Simulation summary

Within PBEsol on HSE06 geometries, the complex formed by a substitutional F impurity at the O site and a vacancy on the Mg sublattice in rock-salt magnesium oxide (charge 0, spin 1/2, about C4v symmetry, nucleus: Mg with 6 O at 2.01 to 2.23 Å, 2.23 Å from the atom with the most spin) (remark: HSE06, which gave the structure, may spread the hole too far) is found to have a C$_{Q}$(²⁵Mg) of 2.53 MHz and a ∫(ρ↑ − ρ↓) dV over the atom's Voronoi cell of 0.006 electrons.
The complex formed by a substitutional Be impurity at the Ga site and a substitutional Mg impurity at the Ga site in monoclinic gallium oxide (charge -1, spin 1/2, on the Ga site with 4 O at a mean 1.84 Å and the Ga site with 6 O at a mean 2.00 Å, about C1 symmetry, nucleus: Mg with 6 O at 2.00 to 2.17 Å, part of the defect, 2.17 Å from the atom with the most spin) was studied in r²SCAN on HSE06 geometries, where its C$_{Q}$(²⁵Mg) equals -5.38 MHz and its ∫(ρ↑ − ρ↓) dV over the atom's Voronoi cell equals -0.004 electrons.
Within DD-PBE0 on HSE06 geometries, the complex formed by a substitutional Ga impurity at the Si site and a substitutional Mg impurity at the Si site in α-quartz silica in P3$_{2}$21 (charge 0, spin 1/2, about C1 symmetry, nucleus: Mg with 4 O at 1.83 to 2.27 Å, part of the defect, 2.13 Å from the atom with the most spin) is found to have a C$_{Q}$(²⁵Mg) of -24.4 MHz and a ∫(ρ↑ − ρ↓) dV over the atom's Voronoi cell of -0.003 electrons.
C on N's site next to Mg on Al's site in wurtzite AlN in P63mc (charge -1, spin 1/2, about C3v symmetry, nucleus: Mg with 3 N at 2.01 to 2.02 Å and 1 C at 2.16 Å, part of the defect, 2.16 Å from the atom with the most spin) was studied in PBEsol on HSE06 geometries, where its C$_{Q}$(²⁵Mg) equals 12.7 MHz and its ∫(ρ↑ − ρ↓) dV over the atom's Voronoi cell equals 0.075 electrons.
The complex formed by a substitutional La impurity at the Hf site and a substitutional Mg impurity at the Hf site in ordered Hf$_{0.5}$Zr$_{0.5}$O$_{2}$ in Pc (polar orthorhombic phase, Hf and Zr in alternate (001) planes, charge 0, spin 1/2, about C1 symmetry, nucleus: Mg with 6 O at 2.00 to 2.27 Å, part of the defect, 3.09 Å from the atom with the most spin) was studied in HSE06 (remark: a lower, rearranged state exists), where its C$_{Q}$(²⁵Mg) equals 9.44 MHz, its EFG asymmetry parameter η equals 0.28 and its ∫(ρ↑ − ρ↓) dV over the atom's Voronoi cell equals 0.001 electrons.
The complex formed by a substitutional B impurity at the Ga site and a substitutional Mg impurity at the Ga site in wurtzite gallium nitride (charge 0, spin 1/2, about C1 symmetry, nucleus: Mg with 4 N at 2.03 to 2.13 Å, part of the defect, 3.81 Å from the atom with the most spin) was studied in HSE06, where its C$_{Q}$(²⁵Mg) equals 4.76 MHz, its EFG asymmetry parameter η equals 0.47 and its ∫(ρ↑ − ρ↓) dV over the atom's Voronoi cell equals 0.000 electrons.
Within PBEsol on HSE06 geometries, the complex formed by a substitutional Mg impurity at the Al site and a substitutional Mg impurity at the Al site in sapphire (alumina) (charge +1, spin 3/2, about C1 symmetry, nucleus: Mg with 6 O at 1.90 to 2.28 Å, part of the defect, 2.01 Å from the atom with the most spin) (remark: the ground state is unsure) is found to have a C$_{Q}$(²⁵Mg) of -6.07 MHz and a ∫(ρ↑ − ρ↓) dV over the atom's Voronoi cell of 0.004 electrons.
The complex formed by a substitutional Mg impurity at the Hf site and a substitutional Ta impurity at the Hf site in ferroelectric orthorhombic hafnium oxide (charge -2, spin 1/2, about C1 symmetry, nucleus: Mg with 6 O at 2.12 to 2.30 Å, part of the defect, 3.65 Å from the atom with the most spin) was studied in PBEsol on HSE06 geometries (remark: the electron may be partly the host's own), where its C$_{Q}$(²⁵Mg) equals -5.07 MHz and its ∫(ρ↑ − ρ↓) dV over the atom's Voronoi cell equals 0.000 electrons.